DFT results

Crystal & Space group & Method & Result \\
\hline
Cu$_{2}$ZnSiTeS$_{3}$ & Cm & derived from HSE06, and from the study of doping limits (r2SCAN+rVV10, against HSE06's band edges) & span between the two doping limits 0.61 eV \\
ScHf2Sb & I-4 & DFT (r2SCAN) & volume 22.7 Å³/atom \\